DFT results

| Compound | Space group | System | Theory | Remark | Result |
|---|---|---|---|---|---|
| amorphous In-Ga-Zn-O (In:Ga:Zn = 3:1:2) | - | Ga atom (bonded to 4 O; 3.68 Å from the defect) at interstitial H (charge -1; as H on metal; nearest metals Zn at 1.6 Å, In at 2.1 Å, Zn at 2.6 Å, Zn at 2.7 Å and Zn at 3.1 Å) | HSE06 on r²SCAN geometries | such values missed their lab check; a learned potential made the glass; usually not the lowest form at this charge; the sign means little, as η is near 1 | ⁷¹Ga C_Q -14.2 MHz |
| diamond-cubic germanium | - | substitutional Au dopant (AuGe) | r²SCAN with HSE06 band edges | a further charge may be stable; this method missed its lab check | lowest value of q among the stable charge states -1 e |
| gas-phase reaction Mn(dmae)2 → Mn(dmae) + dmae | - | dmae: 2-dimethylaminoethoxo | a collision-limit estimate on ωB97M(2)//PBE0-D3(BJ) | not checked against measurements; the functionals disagree widely | log10 of the upper-bound first-order rate constant (s⁻¹) in the high-pressure limit at 200 °C -26.2; log10 of the upper-bound first-order rate constant (s⁻¹) in the high-pressure limit at 300 °C -18.0; log10 of the upper-bound first-order rate constant (s⁻¹) in the high-pressure limit at 400 °C -12.1 |
| reactant complex of the gas-phase oxidative addition CoCp(CO) + SiH2Cl2 → CoH(SiHCl2)Cp(CO) | - | triplet spin state | PBE0-D3(BJ)//ωB97X-D3(BJ) | not checked against measurements | relative enthalpy at 298 K (vs. separated reactants) -13.5 kJ mol⁻¹ |
| I/RuAl(110) with 12.0 I atoms nm⁻² adsorbed on the originally clean surface | - | in-plane supercell area: 1.00 nm2 | RPBE//r²SCAN+rVV10 | a rebuilt layer, which a real surface needn't reach; r2SCAN+rVV10 missed its lab check on level shifts; r2SCAN+rVV10's magnetism here may be an artefact | work function (WF) 5.32 eV; work function change relative to the unmodified surface 0.74 eV |
| InGaZnO₄ in a low-density amorphous state at 4.75 g/cm³ | - | In atom (bonded to 5 O; 3.83 Å from the defect) at an O vacancy holding two H (charge +2; as one H on metal and a hydroxyl; the missing O was bonded to 1 In and 3 Zn; nearest metals Zn at 1.9 Å, In at 1.9 Å, Zn at 2.0 Å, Zn at 3.1 Å and Zn at 3.2 Å) | HSE06 on r²SCAN geometries | such values missed their lab check, which had only other elements; a learned potential made the glass | quadrupole coupling constant C_Q of ¹¹⁵In -102 MHz |
| H-terminated Si(110) (one H per surface Si atom) | - | etch step (*Si)(*SiH)2SiF + HF(g) + NH3(g) → (*Si)(*SiH)SiF2 + *SiH2 + NH3(g) (HF breaking the Si-Si chain bond, with NH3 as the proton's relay), lateral cell size: 1.25 nm² | transition-state theory on HSE06-D3(BJ)//r²SCAN+rVV10 with a CCSD(T) cluster correction | r2SCAN+rVV10 missed its lab check on barriers | common logarithm of the rate coefficient in s⁻¹ for crossing the barrier from the adsorbed state at 25 °C -13.5; common logarithm of the rate coefficient in s⁻¹ for crossing the barrier from the adsorbed state at 250 °C -2.6; common logarithm of the rate coefficient in s⁻¹ for crossing the barrier from the adsorbed state at 600 °C 3.1 |
| BH₂(OH)⁺ → BH₂⁺ + OH (gas phase) | - | - | ωB97M-V//ωB97X-D3(BJ) | not checked against measurements | E_diss at 0 K 3.74 eV |
| first transition state in the aqueous cleavage of the Ga-O bond of [Ga(OH)3-OSi(OH)3]⁻ (a cluster model of a silicate of Ga) by HCl | - | 3 further explicit waters, etchant at 1 mol/L, its parts already together, a path on which the metal first binds the new group; at this point: Ga-Cl forms | B3LYP-D4/C-PCM | the vibrations don't confirm a saddle | interatomic distance r(Ga-O) for the bond to the departing group 1.842 angstrom; Ga-Cl distance (forming bond) 3.595 angstrom; forming bond–leaving group bond angle 84 deg |
| the aqueous equilibrium [Si(OH)4] + C4H6O6 ⇌ [Si(C4H5O6)(OH)3] + H2O | - | ligand, in any protonation state: L-tartrate | PBE0-D3(BJ)/SMD//B3LYP-D4 with no outer waters | not checked against measurements, and ωB97M-V/SMD's mean absolute error on binding constants is 8.1 log units | log K_eq at 25 °C -2.4 |
| Cl_O in amorphous In-Ga-Zn-O (In:Ga:Zn = 3:1:1) | - | O site with d(O–Zn) = 2.07 Å and d(O–In) = 2.12, 2.16, 2.22 Å in the defect-free cell, ε_F at CBM, μ = ½E(Cl₂) and ½E(O₂) | DD-PBE0 | a learned potential made the glass; not checked against measurements; one site in one model | E_f (q = +1) 2.48 eV |
| GeCl₃(NCO)⁻(g) → GeCl₂(NCO)(g) + Cl⁻(g) | - | - | ωB97M-V//ωB97X-D3(BJ) | not checked against measurements | E_diss at 0 K 2.20 eV |
| filled β-Mn-type Mo₃Ni₂N | - | after r2SCAN structural relaxation | LAK + Boltzmann transport with a constant mean free path | the same calculation in r2SCAN missed its lab check; may not be converged | initial slope dρ_H/dB of the ordinary Hall resistivity at 295 K (negative if electron-like) 2.45 ×10⁻¹⁰ m³/C |
| 4H-carborundum | - | Fe-for-Si substitution (FeSi), 4H polytype, charge -1, spin 5/2, on the hexagonal site of Si, about C3v symmetry, nucleus: C with 4 Si at 1.88 to 1.89 Å, 4.76 Å from the atom with the most spin, mean of 3 alike | HSE06 | - | smallest-magnitude principal component of the carbon-13 HFC tensor 1.51 MHz; ¹³C hyperfine tensor eigenvalue with the second-largest absolute value 1.54 MHz; ¹³C hyperfine tensor eigenvalue with the largest absolute value 2.79 MHz; core spin-polarisation contribution to the ¹³C Fermi contact term -0.25 MHz |
| gas-phase dissociative ionization e⁻ + AlMe3(AsH3) → AlMe2(AsH3)⁺ + CH3 + 2 e⁻ | - | - | r²SCAN-D4//ωB97X-D3(BJ) | not checked against measurements | 0 K thermochemical limit for the reaction 8.65 eV |
| m-zirconium(IV) oxide | - | C at an interstitial site (Cᵢ), charge -1, spin 1/2, about C1 symmetry, nucleus: Zr with 7 O at 2.05 to 2.34 Å and 1 C at 2.47 Å, 2.47 Å from the atom with the most spin | DD-PBE0 on HSE06 geometries | this charge is never the stable one | e²qQ/h (⁹¹Zr) -27.3 MHz; Voronoi spin population of the atom 0.104 electrons |
| amorphous SiO₂ film surface with an areal OH density of 4.1/nm² | - | reaction O-[C4H12NSi]* + Zr(NMe2)4 → O-Zr(NMe2)3* + [C4H12NSi]NMe2 (Zr(NMe2)4 = tetrakis(dimethylamido)zirconium) at a full inhibitor layer of bis(dimethylamino)dimethylsilane (bound by SiMe2(NMe2)2 + H* → SiC4H12N* + C2H7N; 2.1 per nm²), 1.45 nm² periodic slab model | ωB97M-V//r²SCAN+rVV10 | not checked against measurements; an unconfirmed saddle; one patch of a glass that a learned potential made; the slab has a lower form | transition-state level, with the zero of energy at the separated reactants 0.85 eV; E_a from the adsorbed state 1.66 eV |
| CH₂F⁺ + I + 2e⁻ channel in electron ionization of gaseous CH₂FI | - | - | r²SCAN-D4//ωB97X-D3(BJ) | - | 0 K thermochemical limit for the reaction 11.41 eV |
| TaNiB₂ | No. 62 | r²SCAN meta-GGA geometry, axes labelled c, a, b from longest to shortest | PBEsol | - | product of bulk resistivity and electron mean free path for current along a, with constant mean free path 15.2 ×10⁻¹⁶ Ω m²; b-axis ρ₀λ figure of merit in the constant-mean-free-path approximation 20.7 ×10⁻¹⁶ Ω m²; ρ₀λ product along c (constant mean free path approximation) 52.2 ×10⁻¹⁶ Ω m²; ρ×λ figure of merit (constant mean free path, from the isotropic average of the conductivity tensor) 22.5 ×10⁻¹⁶ Ω m² |
| the reaction Ni(CH2CHCH2)(Cp)* + H* → Ni(CH2CHCH2)* + CpH* on Ni-terminated δ-Ni2Si(100) (axes b < a < c) | - | - | RPBE//rev-vdW-DF2 | - | barrier height from the separately adsorbed reactants 0.66 eV |
| exchange reaction MoO₂F₂(g) + SiH₂Cl₂(g) → MoH(O)₂F(g) + SiHCl₂F(g) | - | - | r²SCAN-D4//ωB97X-D3(BJ) | not checked against measurements | Δ_rH(298 K) -6.9 kJ mol⁻¹ |
| gaseous Rh(allyl)3 | - | name: tris(allyl)rhodium | binary-encounter-Bethe (BEB) theory on Hartree-Fock orbitals with an ωB97M-V threshold | not checked against measurements; Hartree-Fock's electronic state may differ from DFT's | peak total electron-impact ionisation cross-section 27.6 Å²; electron energy at the ionization cross section maximum 75 eV |
| Sb-doped InGaZnO₄ (R3m, 6.25% of Ga sites, 7.7×10²⁰ cm⁻³) | - | periodically doped crystal, Ga and Zn segregated by layer, neutral dopants, cell held at the pristine r2SCAN size and shape, no spin-orbit interaction | r²SCAN | not checked against measurements | computed mean energy of the Sb s level in the gap (above the valence band edge) 1.59 eV; computed bottom of the Sb s level in the gap (above the valence band edge) 1.50 eV; computed top of the Sb s level in the gap (above the valence band edge) 1.65 eV; filling of the Sb s level in the gap 100 %; share on Sb of the Sb s level in the gap 29 % |
| gaseous SnF4(OMe2) | - | name: (dimethyl ether)tetrafluorotin | binary-encounter-Bethe (BEB) theory on Hartree-Fock orbitals with an ωB97M-V threshold | not checked against measurements | ionization rate constant K_iz for Maxwellian electrons at T_e = 2 eV 4.1e-17 m³/s; ionization rate constant K_iz for Maxwellian electrons at T_e = 3 eV 6e-16 m³/s; ionization rate constant K_iz for Maxwellian electrons at T_e = 5 eV 6.7e-15 m³/s; ionization rate constant K_iz for Maxwellian electrons at T_e = 10 eV 5.4e-14 m³/s |